DFT results

Formula & System & Theory & Remark & Result \\
\hline
the reaction CH2C* → CHC* + H* on Ir(111) precovered with 7.8 O per nm² & 1.03 nm² cell & optB88-vdW//rev-vdW-DF2 & the same calculation in rev-vdW-DF2 missed its lab check on clean surfaces' barriers & Ea from the adsorbed reactant 1.97 eV; transition-state energy relative to the separately adsorbed products 0.62 eV; coverage-induced shift of the transition-state energy from its clean-surface value, both relative to the gas phase 1.55 eV \\
Al(C2H5)Cl2(a) → AlCl2(a) + C2H5(a), IrAl(110), Al/Ir termination & - & r²SCAN+rVV10//rev-vdW-DF2 & the same calculation in rev-vdW-DF2 missed its lab check; an earlier saddle may be higher & Ea from the adsorbed reactant 0.13 eV; apparent activation energy relative to the gas-phase reactant -2.14 eV \\
CH3CHCH* ⟶ CH3CCH* + H* at the Al-terminated (110) facet of γ-phase TiAl & - & optB88-vdW//rev-vdW-DF2 & the same calculation in rev-vdW-DF2 missed its lab check; the saddle is mainly another motion than the bond's breaking & Ea from the adsorbed reactant 0.56 eV \\
*CCOH → *CCO + *H over Cu(111) & - & optB88-vdW//rev-vdW-DF2 & the same calculation in rev-vdW-DF2 missed its lab check & Ea from the adsorbed reactant 0.59 eV \\
SiI3CH3_ad → SiI2CH3_ad + I_ad on PtSi (011) (Si-terminated, axes b < a < c) & - & optB88-vdW//rev-vdW-DF2 & the same calculation in rev-vdW-DF2 missed its lab check & Ea from the adsorbed reactant 0.23 eV; apparent activation energy relative to the gas-phase reactant -0.60 eV \\
the reaction CHCHCCH* → CHCHC* + CH* on Al-terminated θ-CuAl2(001) & - & optB88-vdW//rev-vdW-DF2 & the same calculation in rev-vdW-DF2 missed its lab check & Ea from the adsorbed reactant 1.20 eV \\
surface decomposition of WOI3* to WOI2* + I* on the Si termination of tetragonal-phase WSi2(112) & - & rev-vdW-DF2 & this method missed its lab check; the surface itself rearranges & Ea from the adsorbed reactant 0.00 eV \\
reaction MeCpH* → (MeCp)* + H* on Sc/Si-terminated ScSi(010) (axes c < a < b) & MeCpH: 1-methylcyclopentadiene & RPBE//rev-vdW-DF2 & - & Ea from the adsorbed reactant 0.23 eV; apparent activation energy relative to the gas-phase reactant 0.00 eV \\
the reaction H2* → 2 H* on Mo(110) precovered with 12.5 CO per nm² & 1.12 nm² cell & r²SCAN+rVV10//rev-vdW-DF2 & the same calculation in rev-vdW-DF2 missed its lab check on clean surfaces' barriers & Ea from the adsorbed reactant 0.61 eV; transition-state energy relative to the separately adsorbed products 1.06 eV; apparent activation energy relative to the gas-phase reactant 0.58 eV \\
the reaction cyclo[CH2CH2CH2CH2CH2CH2]* → cyclo[CH2CH2CH2CH2CH2CH]* + H* on Rh(211) & - & r²SCAN+rVV10//rev-vdW-DF2 & the same calculation in rev-vdW-DF2 missed its lab check; the slab's lower magnetic state isn't used & Ea from the adsorbed reactant 0.41 eV; apparent activation energy relative to the gas-phase reactant -0.57 eV \\
CH3C(O)2CHC(CH3)O* → acac* + O* on the Ru(0001) surface & acac: acetylacetonate & RPBE//rev-vdW-DF2 & - & Ea from the adsorbed reactant 0.23 eV \\
SiCl2N(CH3)2(ads) → N(CH3)2(ads) + SiCl2(ads) on ZrSi2(021) (Si termination, axis order c < a < b) & - & rev-vdW-DF2 & this method missed its lab check & Ea from the adsorbed reactant 0.55 eV \\